Simulation summary

We ran rVV10 on Mo3SSe5 (P3m1) and found that its density is 6.367 g/cm³, its mean nearest-neighbour distance is 2.557 Å, its length of lattice vector a is 3.337 Å, its lattice constant c is 19.33 Å and its avg. NN distance at the Mo site (6 neighbors) is 2.566 Å.
When Al3P2As (Imm2) ((100) in-plane biaxial strain of +1%) is calculated with PBEsol, the total energy per atom referenced to zero strain is 2.155 meV/atom and the average in-plane normal stress (+ tensile, − compressive) is 1.635 GPa.